Calculated properties

[r²SCAN+rVV10//rev-vdW-DF2] elementary step Al(CH3)2Cl* → Al(CH3)2* + Cl* on the Al/Ni-terminated NiAl(110) surface precovered by 2.4 acac nm⁻², 1.64 nm² cell, acac: acetylacetonate (remark: the same calculation in rev-vdW-DF2 missed its lab check on clean surfaces' barriers; the saddle has no imaginary mode on a rigid slab): activation energy (Ea) relative to the adsorbed reactant state = 0.02 eV, transition-state energy referenced to the vapor-phase reactant = -1.23 eV